| formula | space group | case | functional | remark | result |
|---|---|---|---|---|---|
| AlN | #186 | ordered alloy formed by replacing 1 out of every 8 Al atoms with B, wurtzite structure, neutral Al7BN8 cell of symmetry P3m1, in shear on (10-10) along [-12-10], other stresses relaxed | r2SCAN | the structure may change to another form before the highest stress | relative change in shear-plane spacing at 16.5% shear strain 2.6 %; relative change in shear-plane spacing at 20% shear strain 3.4 %; relative change in shear-plane spacing at 23.5% shear strain 4.2 % |
| CaO | Fm-3m | in shear on (001) along [110], other stresses relaxed | r2SCAN | - | relative change in shear-plane spacing at 21% shear strain 1.2 %; relative change in shear-plane spacing at 24.5% shear strain 1.7 %; relative change in shear-plane spacing at 28% shear strain 2.1 %; relative change in shear-plane spacing at 31.5% shear strain 2.6 % |
| CoSi2 | Fm-3m | fluorite-type structure, in shear on (110) along [001], other stresses relaxed | r2SCAN | the structure may change to another form before the highest stress; past the first instability in r2SCAN | relative change in shear-plane spacing at 14.9% shear strain 3.0 %; relative change in shear-plane spacing at 15.8% shear strain 3.2 %; relative change in shear-plane spacing at 16.6% shear strain 3.4 %; relative change in shear-plane spacing at 17.5% shear strain 3.6 %; relative change in shear-plane spacing at 21% shear strain 3.9 %; relative change in shear-plane spacing at 24.5% shear strain 4.4 % |
| hexagonal SiC | #186 | wurtzite structure, in shear on (10-10) along [-12-10], other stresses relaxed | r2SCAN | - | relative change in shear-plane spacing at 21% shear strain 2.8 %; relative change in shear-plane spacing at 24.5% shear strain 3.4 %; relative change in shear-plane spacing at 28% shear strain 4.1 %; relative change in shear-plane spacing at 31.5% shear strain 4.6 %; relative change in shear-plane spacing at 35% shear strain 5.0 % |
| cubic GaSb | #216 | in shear on (111) along [1-10], other stresses relaxed | r2SCAN | - | relative change in shear-plane spacing at 21% shear strain 0.5 %; relative change in shear-plane spacing at 24.5% shear strain 0.4 %; relative change in shear-plane spacing at 28% shear strain 0.1 %; relative change in shear-plane spacing at 31.5% shear strain -0.3 %; relative change in shear-plane spacing at 35% shear strain -0.6 % |
| orthorhombic P | #64 | black-phosphorus-type structure, axes a < c < b, in shear on (010) along [101], other stresses relaxed | r2SCAN+rVV10 | - | relative change in shear-plane spacing at 15.8% shear strain 1.5 %; relative change in shear-plane spacing at 17.5% shear strain 1.8 % |
| cubic NbN | #225 | under a constant hydrostatic pressure of 8 GPa, in shear on (110) along [1-10], other stresses relaxed, stress and strain counted from the hydrostatic state | r2SCAN | in r2SCAN the structure is unstable, or nearly so, even before it's strained | relative change in shear-plane spacing at 1.4% shear strain 0.1 %; relative change in shear-plane spacing at 3.5% shear strain 0.3 %; relative change in shear-plane spacing at 7% shear strain 1.4 %; relative change in shear-plane spacing at 10.5% shear strain 2.9 %; relative change in shear-plane spacing at 14% shear strain 4.9 %; relative change in shear-plane spacing at 17.5% shear strain 8.0 % |
| Al3Sc | Pm-3m | L12 structure, in biaxial tension in (111), equal strains in the plane, free along its normal | r2SCAN | past the first instability in r2SCAN | perpendicular strain ε_⊥ at an in-plane biaxial strain of 24% -9.9 %; perpendicular strain ε_⊥ at an in-plane biaxial strain of 26% -11.1 % |
| cubic ScN | #225 | in shear on (111) along [11-2], other stresses relaxed | r2SCAN | past the first instability in r2SCAN | relative change in shear-plane spacing at 31.5% shear strain 7.1 %; relative change in shear-plane spacing at 35% shear strain 8.5 %; relative change in shear-plane spacing at 38.5% shear strain 9.9 %; relative change in shear-plane spacing at 42% shear strain 11.4 %; relative change in shear-plane spacing at 45.5% shear strain 12.9 %; relative change in shear-plane spacing at 49% shear strain 14.5 % |
| CdTe | F-43m | in shear on (110) along [001], other stresses relaxed | r2SCAN | past the peak, where the crystal may have given way | relative change in shear-plane spacing at 25.8% shear strain -2.3 % |
| MgF2 | P42/mnm | rutile-type structure, in shear on (110) along [001], other stresses relaxed | r2SCAN | - | relative change in shear-plane spacing at 1.4% shear strain 0.0 %; relative change in shear-plane spacing at 3.5% shear strain 0.0 %; relative change in shear-plane spacing at 7% shear strain 0.2 %; relative change in shear-plane spacing at 10.5% shear strain 0.5 %; relative change in shear-plane spacing at 14% shear strain 0.9 %; relative change in shear-plane spacing at 17.5% shear strain 1.4 % |
| tetragonal Ti₂N | #136 | anti-rutile-type structure, in shear on (010) along [001], other stresses relaxed | r2SCAN | - | relative change in shear-plane spacing at 1.4% shear strain 0.0 %; relative change in shear-plane spacing at 3.5% shear strain 0.1 %; relative change in shear-plane spacing at 7% shear strain 0.3 %; relative change in shear-plane spacing at 10.5% shear strain 1.2 %; relative change in shear-plane spacing at 14% shear strain 2.0 %; relative change in shear-plane spacing at 17.5% shear strain 3.1 % |
| NiAl | Pm-3m | in shear on (001) along [100], other stresses relaxed | r2SCAN | - | relative change in shear-plane spacing at 1.4% shear strain 0.0 %; relative change in shear-plane spacing at 3.5% shear strain 0.1 %; relative change in shear-plane spacing at 7% shear strain 0.6 %; relative change in shear-plane spacing at 10.5% shear strain 1.3 %; relative change in shear-plane spacing at 14% shear strain 2.5 %; relative change in shear-plane spacing at 17.5% shear strain 4.2 % |
| Si | #227 | ordered alloy formed by replacing 1 out of every 16 Si atoms with Te, neutral Si15Te cell of symmetry R3m, in shear on (111) along [11-2], other stresses relaxed | r2SCAN | the structure may change to another form before the highest stress; the cell distorts with no load, and only one orientation of that was followed; a metastable form, as the cell has a lower one with no load | relative change in shear-plane spacing at 31.5% shear strain -0.6 %; relative change in shear-plane spacing at 35% shear strain -1.0 %; relative change in shear-plane spacing at 38.5% shear strain -1.6 %; relative change in shear-plane spacing at 42% shear strain -2.1 %; relative change in shear-plane spacing at 45.5% shear strain -2.9 % |
| InP | #216 | ordered alloy formed by replacing 1 out of every 8 P atoms with Si, neutral In8P7Si cell of symmetry F-43m, in shear on (111) along [11-2], other stresses relaxed | r2SCAN | - | relative change in shear-plane spacing at 42% shear strain -2.8 % |
| HfS2 | P-3m1 | 1T polytype, in shear on (0001) along [1-100], other stresses relaxed | r2SCAN+rVV10 | the indices depend on the axes' setting, which may be turned 180° about c from the usual one | relative change in shear-plane spacing at 10.5% shear strain 1.4 %; relative change in shear-plane spacing at 14% shear strain 2.0 % |
| Ge | #227 | ordered alloy formed by replacing 1 out of every 16 Ge atoms with S, neutral Ge15S cell of symmetry F-43m, in shear on (111) along [11-2], other stresses relaxed | r2SCAN | - | relative change in shear-plane spacing at 1.4% shear strain 0.0 %; relative change in shear-plane spacing at 3.5% shear strain 0.1 %; relative change in shear-plane spacing at 7% shear strain 0.3 %; relative change in shear-plane spacing at 10.5% shear strain 0.5 %; relative change in shear-plane spacing at 14% shear strain 0.8 %; relative change in shear-plane spacing at 17.5% shear strain 0.9 % |
| hexagonal WC | #187 | WC-type structure, under a constant hydrostatic pressure of 4 GPa, in shear on (0001) along [1-100], other stresses relaxed, stress and strain counted from the hydrostatic state | r2SCAN | - | relative change in shear-plane spacing at 1.4% shear strain 0.0 %; relative change in shear-plane spacing at 3.5% shear strain 0.0 %; relative change in shear-plane spacing at 7% shear strain 0.2 %; relative change in shear-plane spacing at 10.5% shear strain 0.4 %; relative change in shear-plane spacing at 12.2% shear strain 0.5 %; relative change in shear-plane spacing at 14% shear strain 0.7 % |
| cubic BeTe | #216 | in shear on (111) along [1-10], other stresses relaxed | r2SCAN | - | relative change in shear-plane spacing at 1.4% shear strain 0.0 %; relative change in shear-plane spacing at 3.5% shear strain 0.0 %; relative change in shear-plane spacing at 7% shear strain 0.2 %; relative change in shear-plane spacing at 10.5% shear strain 0.3 %; relative change in shear-plane spacing at 14% shear strain 0.5 %; relative change in shear-plane spacing at 17.5% shear strain 0.7 % |